Q: What does DFT-r2SCAN give for an O atom (bonded to 1 In, 1 Ga and 3 Zn; 2.63 Å from the defect) at interstitial H (charge -1; as H on metal; nearest metals Zn at 1.7 Å, Zn at 1.8 Å, In at 2.2 Å, Zn at 2.5 Å and In at 3.2 Å) in amorphous InGaZnO$_4$ (remark: not checked against measurements; a learned potential made the glass; usually not the lowest form at this charge; without the cell's charged background, about 0.2 eV higher per unit of positive charge; with the core hole its sign may differ)?
A: The initial-state contribution to the O 1s binding energy shift from the average over O atoms in the defect-free film is -0.13 eV and the initial-state contribution to the O 1s binding energy shift, referenced to the same atom with no defect present is -0.35 eV.

Task: estimate the TASK on r2SCAN+rVV10 geometries result for a short-circuited Mo(110)/Hf$_{0.5}$Zr$_{0.5}$O$_2$(001)/Mo(110) capacitor with a polar Pca2_1 film (8 cation planes thick, ordered alloy, bcc Mo strained to fit the film, abrupt single-domain model, polarization counted from cubic fluorite, with 1/2 H added for each outermost cation at its top interface, polarized toward the top interface) (remark: not checked against measurements).
Answer: through-thickness electric field in the film (positive along P, negative against it) 0.8 MV/cm

Q: What does ωB97M-V/C-PCM//B3LYP-D4 give for the aqueous cleavage of the Si-Si bond of SiH(OSiH3)(SiH3)-SiH3 (a cluster model of silicon's native oxide) by HF (3 further explicit waters, etchant at 1 mol/L, associative path) (remark: this method missed its lab check)?
A: The G$_{rel}$ of the reactant complex (RC) at 25 °C, with the infinitely separated reactants set to zero is 35.2 kJ mol⁻¹, the Gibbs free energy of the first transition state (Si-F bond formation and 2 H transfers) relative to the separated reactants at 25 °C is 63.2 kJ mol⁻¹, the free energy of the adduct intermediate relative to the isolated reactants at 25 °C is 57.3 kJ mol⁻¹, the G(TS2) − G(separated reactants) for Si–Si breaking with 2 H transfers at 25 °C is 99.0 kJ mol⁻¹ and the ΔG$_{PC}$ relative to isolated reactants (T = 25 °C) is -82.8 kJ mol⁻¹.

Q: What does r2SCAN-D4//ωB97X-D3(BJ) give for the pre-abstraction complex for Zn(C$_2$H$_5$)$_2$ + CH$_3$ → Zn(CH$_3$CH)(C$_2$H$_5$) + CH$_4$ (gas phase) (doublet) (remark: not checked against measurements)?
A: The relative enthalpy at 298 K (vs. separated reactants) is -18.2 kJ mol⁻¹.

Q: What does rev-vdW-DF2//r2SCAN+rVV10 give for the reaction HfCl4 → HfCl3* + Cl* at a full inhibitor layer of butanethiol (bound by BuSH + OH* → C4H9S* + H2O; 5.6 per nm²), less one molecule per cell, on Cu2O(100) with 5.6 bridging OH per nm² (a model of copper's native oxide) (1.43 nm² cell) (remark: not checked against measurements; from a constrained structure, not a true saddle; the top may be a constrained point on the way into the layer)?
A: The apparent barrier (transition state vs. separated reactants) is 0.69 eV and the TS energy on the inhibited surface relative to that on the uninhibited surface, each at its best site is 1.50 eV.

Task: estimate the transition-state theory on ωB97M(2)//PBE0-D3(BJ) result for the gas-phase reaction SiH3(NsBu2) + H2O → SiH3(OH) + HNsBu2 (remark: not checked against measurements; the barrier from the reactants' complex may be much higher).
Answer: log10(k′/s⁻¹), with k′ the pseudo-first-order rate constant at 100 Pa co-reactant and 200 °C -6.9, log10(k′/s⁻¹), with k′ the pseudo-first-order rate constant at 100 Pa co-reactant and 300 °C -5.4 and log10(k′/s⁻¹), with k′ the pseudo-first-order rate constant at 100 Pa co-reactant and 400 °C -4.4

Task: estimate the DFT-r2SCAN result for zinc at an interstitial site (Zn$_{\mathrm{i}}$) in cubic strontium titanate.
Answer: nearest-neighbour distance d$_{NN}$ of Zn (neighbour: O), charge +2 1.94 angstrom

Task: estimate the r2SCAN-D4//ωB97X-D3(BJ) result for the splitting of a free BHCl molecule into neutral BCl and H fragments (remark: not checked against measurements).
Answer: D_0 3.01 eV

Task: estimate the scalar-relativistic r2SCAN result for a pair of neutral Y and Os atoms in vacuum (lowest electronic state found, positive if the Os end is positive).
Answer: dipole moment at R = 0.8 Å -3.31 D, dipole moment at R = 0.9 Å -2.63 D, dipole moment at R = 1 Å -2.99 D, dipole moment at R = 1.1 Å -3.51 D, dipole moment at R = 1.2 Å -3.95 D and dipole moment at R = 1.3 Å -4.32 D

Task: estimate the DFT-HSE06 result for wurtzite AlN with B on 25% of the cation sites (stress-free, one quasi-random Al36B12N48 cell) (remark: this method missed its lab check).
Answer: calculated energy band gap (counting any defect levels) 5.2 eV

Task: estimate the r2SCAN+rVV10 result for single Mn atom on suspended single-layer 1T-PtS$_2$ with one V_S in the top face (where it lands from below) (remark: this method missed its lab check).
Answer: z coordinate relative to the sheet's mid-plane -2.23 angstrom

Q: What does DFT-r2SCAN give for monoclinic (P21/c) Hf0.5Zr0.5O2 with Si on 3.12% of the cation sites and uncompensated vacancies on 3.12% of the O sites (stress-free, one quasi-random Zr16Hf15SiO62 cell) (remark: not checked against measurements)?
A: The mean static dielectric constant at fixed strain is 19.7, the ⟨ε$_∞$⟩ is 5.13, the smallest principal component of the clamped static dielectric tensor is 15.3, the ε$_2$^S (static, ε$_1$^S ≤ ε$_2$^S ≤ ε$_3$^S, principal values) is 20.6 and the highest principal static relative permittivity at constant strain is 23.3.